Formula & Case & Theory & Product bond length r(Si–C) for the newly formed bond [Å] \\
\hline
4H-SiC(000-1) passivated with hydrogen except at the sites involved & reaction SiH2Cl* + H* → SiH2* + HCl(g) (elimination from an adsorbed fragment; the group's Cl leaves with the other site's H, and its Si atom bonds to that site) at two neighbouring top atoms (C-SiH2Cl and C-H), 0.98 nm² surface cell & r²SCAN+rVV10 & 1.95 \\